Computed values

Ba₂SiPo₂S₂ [P2₁/m, #11] by DFT-HSE06 → theoretical minimum vertical gap between the valence and conduction bands 1.74 eV, theoretical SOC-corrected band gap 1.08 eV, theoretical min. direct gap (incl. SOC) 1.29 eV